C substituting for Si near the SiO$_2$/4H-SiC interfaces on the (0001) and (000-1) faces, model 3, d = 0.8 Å into 4H-SiC at interface 1 (Si face (0001) facing SiO$_2$), bonds to 3 C + 1 O by hybrid DFT (HSE06) (remark: one site in one model; this method missed its lab check) → optical transition level for charge -1 → -2 above E$_V$ of 4H-SiC 3.48 eV, E$_{relax}$ after vertical transition (-1 → -2) 0.47 eV, optical transition level for charge -2 → -1 above E$_V$ of 4H-SiC 2.28 eV, E$_{relax}$ after vertical transition (-2 → -1) 0.73 eV, ΔQ = (Σ m$_i$ ΔR_i²)^½ between charge states -1 and -2 1.2 amu^½ Å